Simulation summary

Task: estimate the transition-state theory on r2SCAN+rVV10 result for the reaction O-H* + MoO2Cl2 → O-MoO2Cl* + HCl at a full inhibitor layer of (dimethylamino)dimethyl(3,3,3-trifluoropropyl)silane (bound by SiMe2(C2H4CF3)(NMe2) + H* → SiC5H10F3* + C2H7N; 1.8 per nm²), less one molecule per cell, on a-Al$_2$O$_3$ with a surface OH coverage of 7.2 per nm² (1.11 nm² supercell, gas pressure 10 Pa) (remark: not checked against measurements; one patch of a glass that a learned potential made; the slab has a lower form; with estimated vibrations).
Answer: Arrhenius activation energy at 400 °C, relative to the adsorbed state 0.86 eV, log10 A (s⁻¹), reaction from the adsorbed state, 400 °C 13.2, log10[k(400 °C)/s⁻¹] for the adsorbed precursor state reacting 6.8, log10 of the backward rate constant (s⁻¹) at 400 °C 11.1 and base-10 logarithm of the reactive sticking coefficient, 400 °C -0.2

Q: What does transition-state theory on optB88-vdW//r2SCAN+rVV10 give for the reaction C2H3O2* → CH3* + CO2 at a full inhibitor layer of acetic acid (bound by AcOH + OH* → C2H3O2* + H2O; 3.8 per nm²) on amorphous-like RuO$_2$ layer on Ru(0001) with 3.8 surface OH per nm² (modelling Ru's native oxide) (1.57 nm² supercell) (remark: r2SCAN+rVV10 missed its lab check on layers' densities and losses; its electronic state is in doubt; one patch of a glass that a learned potential made)?
A: The Arrhenius activation energy for product desorption into the gas phase at 250 °C is 0.57 eV and the base-10 logarithm of the product desorption rate constant in s⁻¹ at 250 °C is 9.8.

Q: What does transition-state theory on HSE06-D3(BJ)//r2SCAN+rVV10 give for Mo(C6H6)2 adsorbed on amorphous MoO$_3$ surface bearing 4.1 OH groups per square nanometer, a model of the native oxide on Mo metal (1.46 nm² supercell, gas pressure 10 Pa) (remark: not checked against measurements; a structure isn't fully relaxed; one patch of a glass that a learned potential made)?
A: The log10 of the equilibrium fractional coverage of the molecular (non-dissociated) precursor state at 250 °C, ignoring its reactions is 0.0.

Q: What does transition-state theory on optB88-vdW//r2SCAN+rVV10 give for the reaction Si-H* + Mo(NtBu)2(NMe2)2 → Si-NMe2* + MoH(NtBu)2(NMe2) (Mo(NtBu)2(NMe2)2 = bis(tert-butylimido)bis(dimethylamido)molybdenum) on Si(100)-(2×1), with one H on each dimer atom (2.36 nm² cell, gas at 10 Pa) (remark: r2SCAN+rVV10 missed its lab check on sticking probabilities; a lower path may exist; with estimated vibrations)?
A: The log10(net TOF / s⁻¹) at 150 °C, without competing reactions is -3.4, the log10(net TOF / s⁻¹) at 250 °C, without competing reactions is -3.2, the log10(net TOF / s⁻¹) at 350 °C, without competing reactions is -3.1 and the log10(net TOF / s⁻¹) at 450 °C, without competing reactions is -2.9.